Computed values

gittinsite (CaO7Si2Zr), substitutional Li on the Ca site / DD-RSH-CAM (remark: further charges may be stable) / ε(0/1-) − Ev 2.36 eV / Ec − ε(0/1-) 6.33 eV
cubic titanium orthosilicate (TiSiO4) in No. 216, O self-interstitial, in the growth regime where the defect forms most readily / r2SCAN with HSE06 band edges / defect formation energy at the valence band maximum (q = +1) 1.54 eV / defect formation energy at the valence band maximum (q = 0) 2.55 eV / defect formation energy at the valence band maximum (q = -1) 5.91 eV / defect formation energy at the valence band maximum (q = -2) 9.91 eV
monoclinic Mg2N3Ta in No. 15, (20-1)-oriented surface, Mg2N3Ta-terminated, with Mg2N3Ta beneath / r²SCAN / mean tensile surface stress (τ11 + τ22)/2 2.6 N/m
orthorhombic BaCuFO4P in No. 19 / r²SCAN / shortest P–O bond length 1.53 angstrom / shortest Cu–F bond length 1.93 angstrom / shortest Cu–O bond length 1.93 angstrom / shortest Ba–F bond length 2.64 angstrom
2H-MoS2 in P63/mmc, C on S's site next to F on S's site / HSE06 / net spin magnetic moment ms at defect charge 0 1 μB / net spin magnetic moment ms at defect charge -1 0 μB / net spin magnetic moment ms at defect charge -2 1 μB
CaB4S7 in Pmn21, S on B's site, site 4b at 0.12 0.67 0.37, in the growth that favours it most / r2SCAN with HSE06 band edges (remark: further charges may be stable) / midgap formation energy 3.07 eV
orthorhombic CN4Si2 in No. 41, interstitial Ta atom / r2SCAN with HSE06 band edges (remark: further charges may be stable) / no. of unpaired electrons for defect charge +4 1 / no. of unpaired electrons for defect charge +3 0.00 / no. of unpaired electrons for defect charge +2 1 / no. of unpaired electrons for defect charge +1 0.00 / no. of unpaired electrons for defect charge 0 1 / no. of unpaired electrons for defect charge -1 0.00
yttrium trifluoride (YF3), Zn interstitial migration, orthorhombic, charge state +2 / RPA+ on HSE06's orbitals (remark: this method missed its lab check) / migration barrier along [0 1 0] 1.52 eV